{"compound": "In3Al2GaN6", "space_group": "P31m", "method": "PBE+D3(BJ)", "hole effective mass m_h* harmonically averaged over directions [mₑ]": 0.359}
{"compound": "Ba2CaF6", "space_group": "P-3m1", "method": "WC", "remark": "doubtful", "hole effective mass m_h* harmonically averaged over directions [mₑ]": 4.956}
{"compound": "Be2TeSe", "space_group": "P-4m2", "method": "PBE", "hole effective mass m_h* harmonically averaged over directions [mₑ]": 0.308}
{"compound": "Na2Li2AgCl3Br2", "space_group": "Imm2", "method": "r2SCAN", "remark": "doubtful", "hole effective mass m_h* harmonically averaged over directions [mₑ]": 1.775}
{"compound": "Sr4H4Br3Cl", "space_group": "I4mm", "method": "PBE", "hole effective mass m_h* harmonically averaged over directions [mₑ]": 0.815, "polycrystalline shear modulus in the Voigt-Reuss-Hill approximation [GPa]": 18.27, "Young's modulus (Voigt–Reuss–Hill average) [GPa]": 45.86, "highest zone-center phonon frequency of the computed cell [cm^-1]": 936.0, "excess enthalpy over a mechanical mixture of P4/nmm SrHBr and P4/nmm SrHCl [meV atom⁻¹]": 4.270, "Voigt-Reuss-Hill Poisson ratio ν_VRH": 0.255}
{"compound": "ordered Sn0.25Si0.25Ge0.5O2", "space_group": "P-1", "method": "r2SCAN", "remark": "doubtful", "hole effective mass m_h* harmonically averaged over directions [mₑ]": 2.807}
{"compound": "SnSi2O6", "space_group": "C2", "method": "PBEsol", "remark": "doubtful", "hole effective mass m_h* harmonically averaged over directions [mₑ]": 3.063}
{"compound": "RbAg2I3", "space_group": "Cmcm", "method": "PBEsol", "hole effective mass m_h* harmonically averaged over directions [mₑ]": 0.664, "polycrystalline shear modulus in the Voigt-Reuss-Hill approximation [GPa]": 5.95, "Young's modulus (Voigt–Reuss–Hill average) [GPa]": 15.45, "highest zone-center phonon frequency of the computed cell [cm^-1]": 158.6, "Voigt-Reuss-Hill Poisson ratio ν_VRH": 0.299, "polycrystalline P-wave velocity [km s⁻¹]": 2.020}
{"compound": "Y3GaO6", "space_group": "R3", "method": "PBEsol", "remark": "doubtful", "hole effective mass m_h* harmonically averaged over directions [mₑ]": 2.663}
{"compound": "LaGaTe3", "space_group": "P3m1", "method": "r2SCAN", "remark": "doubtful", "hole effective mass m_h* harmonically averaged over directions [mₑ]": 0.582}
{"compound": "ordered In0.5GaAl0.5O3", "space_group": "R3", "method": "PBE", "hole effective mass m_h* harmonically averaged over directions [mₑ]": 1.650}
{"compound": "Ga2TeSe", "space_group": "P63mc", "method": "r2SCAN+D3(BJ)", "hole effective mass m_h* harmonically averaged over directions [mₑ]": 0.279}
{"compound": "In6AlGaN8", "space_group": "Cm", "method": "MS2", "hole effective mass m_h* harmonically averaged over directions [mₑ]": 0.135}
{"compound": "NiSnBr6", "space_group": "R3", "method": "rev-vdW-DF2", "remark": "doubtful", "hole effective mass m_h* harmonically averaged over directions [mₑ]": 2.777}
{"compound": "ordered MgSn0.5Ge0.5O3", "space_group": "R3", "method": "PBEsol", "remark": "doubtful", "hole effective mass m_h* harmonically averaged over directions [mₑ]": 1.937}
{"compound": "ordered HfSnTe0.5S1.5Se2", "space_group": "P1", "method": "PBEsol", "remark": "doubtful", "hole effective mass m_h* harmonically averaged over directions [mₑ]": 2.329}